Calculated properties

[PBEsol] Li2PbCl4 (space group C2/m, monoclinic): formation enthalpy = -1.55 eV atom⁻¹
[PBEsol] RbLiHgTe (space group F-43m, cubic): formation enthalpy = -0.56 eV atom⁻¹
[r2SCAN+rVV10] CuAuIn4 (space group P4/mmm, tetragonal): formation enthalpy = -0.18 eV atom⁻¹
[PBEsol] FeRuCuAl3 (space group I4/mmm, tetragonal): formation enthalpy = -0.43 eV atom⁻¹
[PET-OMAD-S (machine-learned potential)] MoNbCu3Al3 (space group P4mm, tetragonal): formation enthalpy = -0.05 eV atom⁻¹
[LDA] TiCo3Zn2 (space group P4/mmm, tetragonal) (remark: doubtful: it includes the strain energy of another functional's geometry): formation enthalpy = -0.30 eV atom⁻¹
[PBEsol] Mg4SnSiO8 (space group F-43m, cubic): formation enthalpy = -2.54 eV atom⁻¹
[r2SCAN] RbSe (space group Immm, orthorhombic): formation enthalpy = -1.09 eV atom⁻¹